Simulation summary

formula; system; method; remark; result
rhombohedral molybdenum disulfide; N_i, chemical potentials referenced to the elemental phases; hybrid DFT (HSE06); "a lower state may be missing; not checked against measurements"; "defect formation energy at mid-gap 3.20 eV; thermodynamically stable charge state at E_F = E_VBM + E_g/2 -1 e; defect formation energy ΔH_D,q (q = 0, E_F = E_V) 3.24 eV; defect formation energy ΔH_D,q (q = -1, E_F = E_V) 3.86 eV"
gas-phase dissociation GaMe2(hfac) → GaMe(hfac) + CH3; hfac: hexafluoroacetylacetonato; B2GP-PLYP-D3(BJ)//ωB97X-D3(BJ); not checked against measurements; bond dissociation energy at 0 K 3.00 eV
perovskite-type SrTiO3 in which zirconium replaces 1 of the titanium atoms in 4 formula units; (001) film coherently strained to SrRuO3, space group P1, pseudocubic axes with a ≤ b; DFT (PBEsol); "not checked against measurements; functionals give different space groups; for one orientation of the dopants; the cell is polar, so this may be a frozen ferroelectric's response; omits the quantum motion that keeps real SrTiO3 non-polar; includes local shifts around the defects"; polarization P from ionic displacements and formal charges 11.3 μC/cm²
Mo(110), with half a layer of O in threefold hollows (2×1); "Cl atom (in Cl3MoO; bonded to Mo, and to Mo of the surface; one of 2 alike) of reacted MoOCl4 (split into Cl3MoO (on Mo and O) and Cl (on Mo)), coverage 0.89 per nm²"; PBEsol ΔSCF on r2SCAN+rVV10 geometries; "not checked against measurements; other products may be lower"; Cl 2p3/2 binding energy shift relative to Cl bonded to Mo in gas-phase MoOCl4 (work function of the adsorbate-free surface added) -1.93 eV
wurtzite CoO(0001) with 5.7 bridging OH per nm² (a model of native cobalt oxide); "reaction O-H* + Hf(NMe2)4 → O-Hf(NMe2)3* + HNMe2 (Hf(NMe2)4 = tetrakis(dimethylamido)hafnium) at a full inhibitor layer of aniline (bound by aniline + OH* → C6H6N* + H2O; 3.6 per nm²), less one molecule per cell,, surface cell area 1.40 nm², p = 10 Pa"; transition-state theory on r2SCAN+rVV10; "not checked against measurements; the reference layer relaxed to a lower form; with estimated vibrations"; "log10 of the attempt frequency for reaction from the adsorbed state in s⁻¹ at 250 °C 9.9; lg(k/s⁻¹) for the reaction starting from the adsorbed state, 250 °C -0.2"
unmodified iridium (111); ordered monolayer of the carboxylic acid C19H38O2 (R-COOH → RCOO* + ½ H2, R = octadecyl), molecular coverage 3.93 nm⁻², 1 per periodic cell; rev-vdW-DF2; "this kind of calculation missed its lab check; such tilts were far too large"; off-normal tilt of the molecular chains 46 deg
interstitial H in amorphous In-Zn-O with an In/Zn atomic ratio of 1/5; -1 charge state, H–Zn bond lengths 1.66 Å and 1.67 Å, shortest H···O distance 2.29 Å; DFT (r2SCAN); "a learned potential made the glass; this method's wavenumbers just missed their lab check"; "highest harmonic wavenumber of H 1620 1/cm; Bader charge of the hydrogen atom -0.43 e"
hydroxylated α-cristobalite SiO2(101) with 4.9 single silanols per nm²; "reaction O-Mg(C5H5)* + H2O → O-Mg(OH)* + CpH (co-reactant's ligand exchange; following O-H* + MgCp2 → O-Mg(C5H5)* + CpH; the grafted Mg is bonded to one O and one OH of the surface), 1.63 nm² simulation cell"; transition-state theory on HSE06-D3(BJ)//r2SCAN+rVV10; "r2SCAN+rVV10 missed its lab check on barriers; the products lie above the transition state"; base-10 logarithm of the rate constant (s⁻¹) at 400 °C, with the adsorbed state as the initial state 8.4
NiAs-type rhodium monotelluride; -; r2SCAN+SOC; not checked against measurements; "A_FS (sum of spin-up and spin-down) 27.9 Å⁻²; Fermi velocity averaged over the Fermi surface 6.42 ×10⁵ m/s; density of states at the Fermi level 0.608 states/(eV atom)"
zinc oxide (ZnO); Pd_Zn, chemical potentials referenced to the elemental phases; r2SCAN with HSE06 band edges; not checked against measurements; "defect formation energy at mid-gap 4.14 eV; thermodynamically stable charge state at E_F = E_VBM + E_g/2 1 e"
graphene-supported Pt_3 cluster; most stable cluster geometry obtained, surface reaction not included; rev-vdW-DF2; the same calculation in r2SCAN+rVV10 missed its lab check; "average adatom–adatom binding energy per atom of the cluster, isolated-adatom reference (positive = attractive) 1.26 eV; detachment energy of one atom to an isolated adatom 2.47 eV; E_f/atom, referenced to the bulk metal 2.77 eV"
scission of surface-bound CH3N(C)CH2CH2N into surface-bound CH3NCH2CH2N and a carbon adatom on the Al/Ni termination of NiAl(110); -; RPBE//rev-vdW-DF2; not checked against measurements; energy of reaction with all species adsorbed separately 0.38 eV
AlCl3 on β-Si3N4(0001) with surface coverages of 6.0 OH/nm² and 6.0 NH/nm²; non-dissociative adsorption, θ = 0.67 nm⁻²; r2SCAN+rVV10; "not checked against measurements; counts from the monomer, though the vapour can be largely dimers; the surface is metastable, as it has a lower form; a bond of the surface opens"; E_ads (negative for stable adsorption) -2.22 eV
bare m-HfO2(-111) surface; ordered monolayer of the phosphonic acid C11H25O3P (R-PO(OH)2 → RPO3H* + H*, R = undecyl, H* on a surface anion); r2SCAN+rVV10 on rev-vdW-DF2 geometries; "not checked against measurements; a small difference, which magnifies errors; at one density or more, a proton has passed between the heads, so the equation gives their average form; at one density or more, protons moved, so the layer isn't quite the equation's product"; grafting energy per additional molecule between grafting densities of 2.29 and 4.58 nm⁻² (negative = favourable) -2.7 eV
surface reaction CH3C(CH)C(CH2)(CH3)O* + O* ⟶ CH3C(C)C(CH2)(CH3)O* + OH* on the Ru(0001) slab; -; harmonic transition-state theory on optB88-vdW//rev-vdW-DF2; the same calculation in rev-vdW-DF2 missed its lab check on barriers; "log10 of the forward rate constant in s⁻¹ at 200 °C, per site at unit coverages -0.4; log10 of the forward rate constant in s⁻¹ at 300 °C, per site at unit coverages 2.0; log10 of the forward rate constant in s⁻¹ at 400 °C, per site at unit coverages 3.7; 300 °C reverse rate constant per site at unit coverages, log10(k/s⁻¹) 3.1"
glassy InGaZnO4; "O atom (neighbours Ga at 1.91 Å (which has 4 O), In at 2.08 Å (4 O), In at 2.16 Å (5 O), Zn at 2.25 Å (6 O); 2.68 Å from the defect) at an O vacancy (charge +1; the missing O was bonded to 2 In and 2 Ga; nearest metals In at 2.0 Å, Ga at 2.1 Å, Ga at 2.3 Å, In at 2.6 Å and Zn at 2.9 Å)"; DFT (r2SCAN); "not checked against measurements; a learned potential made the glass; it may ionize in a larger cell; this form is never the stable one in HSE06"; "¹⁷O Fermi contact term -60.8 MHz; principal ¹⁷O HFCC (smallest in magnitude) -53.2 MHz; oxygen-17 principal hyperfine parameter A of intermediate magnitude -53.9 MHz; largest-magnitude ¹⁷O A-tensor principal component -75.4 MHz"
gas-phase dissociative electron attachment e⁻ + Al(SiMe3)Cl → Al(SiMe3) + Cl⁻; -; PBE0-D3(BJ)//ωB97X-D3(BJ); not checked against measurements; thermochemical threshold E_th(0 K) 0.64 eV
stepped silicon (001)-(2×1) surface, nonrebonded SB edge structure, all other surface sites capped by H; "reaction SiH2Cl* + H* → SiH2* + HCl(g) (elimination from an adsorbed fragment; the group's Cl leaves with the other site's H) at two neighbouring atoms of a step's edge (Si-SiH2Cl and Si-H), 4.73 nm² simulation cell"; rev-vdW-DF2//r2SCAN+rVV10; not checked against measurements; reaction energy to separated products at the most favorable site found 1.88 eV
polar orthorhombic ZrO2 (space group 29) with cation-site Tm at 12.5% and compensating O vacancies on 3.12% of the O sublattice; σ = 0, Zr28Tm4O62 SQS (one configuration), monodomain, direction 1 = longest axis, direction 3 = +P defined from the fluorite structure; DFT (r2SCAN); "not checked against measurements; the polar phase is strongly distorted; functionals disagree widely"; "piezoelectric charge constant d33 0.3 pm/V; effective piezoelectric coefficient d33,f of a clamped film along c -0.28 pm/V"
gaseous TaCl3(NMe2); name: trichloro(dimethylamido)tantalum; ωB97M-V//ωB97X-D3(BJ); not checked against measurements; "vertical ionization energy 6.97 eV; first adiabatic ionization energy 6.50 eV; electron affinity (vertical) 0.64 eV"
free-standing rock-salt (Fm-3m) MgO(110) slab with 3 cation layers; pristine surface; r2SCAN+rVV10; not checked against measurements; cation layer 1–2 spacing (surface layer = 1, avg. of both sides) 1.383 Å
aqueous oxidation of the Si-H bond of Si(SiH3)(CH3)(OH)-H (a cluster model of silicon with carbon) by H2O2; multistep oxidation in 1 M etchant with 3 extra explicit solvent waters; LC-ωPBE-D3(BJ)/SMD//B3LYP-D4; this method missed its lab check; "Gibbs free energy of association of the separated reactants into the reactant complex at 25 °C 25.3 kJ mol⁻¹; free energy of the adduct intermediate relative to the isolated reactants at 25 °C 95.8 kJ mol⁻¹; ΔG(TS2) vs. separated reactants (O–H formation, Si–H and O–O scission, H transfer, 25 °C) 131.0 kJ mol⁻¹; free energy of the product complex with respect to the isolated reactants at 25 °C -428.0 kJ mol⁻¹"
hydrogen interstitial in the subsurface region of θ-CuAl2(001) (Al-terminated); weakest-bound of 7 H_ads per cell (9.6 nm⁻²) taken to its lowest-energy H_sub site ≤ 2.15 Å deep, the rest remaining H_ads; rev-vdW-DF2; this method missed its lab check on pure metals; ΔE relative to on-surface H 0.27 eV
the gas-phase dissociative electron attachment e⁻ + SiMe(OEt) → Si(OEt) + CH3⁻; -; B2GP-PLYP-D3(BJ)//ωB97X-D3(BJ); not checked against measurements; thermochemical threshold E_th(0 K) 3.10 eV